r²SCAN run on Ti3Mo2Pt(010) surface in Cmmm, orthorhombic, slab thickness = 6.6 Å finished: mean distance to the nearest neighbour = 2.653 Å, distance between the film's outermost nuclei = 4.492 Å, shortest distance between two atoms = 2.632 Å
r²SCAN run on MgPt5Pd2(100) surface in I4/mmm, tetragonal, slab thickness = 7.8 Å finished: mean distance to the nearest neighbour = 2.708 Å, distance between the film's outermost nuclei = 6.273 Å, shortest distance between two atoms = 2.677 Å